[DD-PBE0 on HSE06 geometries] wurtzite AlN, Al-site Zn paired with an Al vacancy, charge -1, spin 3/2, about Cs symmetry, nucleus: Al with 4 N at 1.83 to 1.90 Å, 3.86 Å from the atom with the most spin, mean of 2 alike: ²⁷Al nuclear quadrupole coupling constant (NQCC) = -6.58 MHz, Voronoi spin population of the atom = 0.003 electrons